Calculated properties

At the HSE06 on r²SCAN geometries level, an O atom (bonded to 1 Ga and 2 Zn; 3.78 Å from the defect) at an O vacancy (charge +2; the missing O was bonded to 2 In and 1 Zn; nearest metals Zn at 2.0 Å, In at 2.5 Å, In at 2.6 Å, Zn at 2.8 Å and Zn at 3.0 Å) in amorphous InGaZnO4 generated with a cooling rate of 270 K/ps (remark: such values missed their lab check; a learned potential made the glass; includes a lasting rearrangement of the glass) shows a ¹⁷O QCC (C_Q) of -3.76 MHz.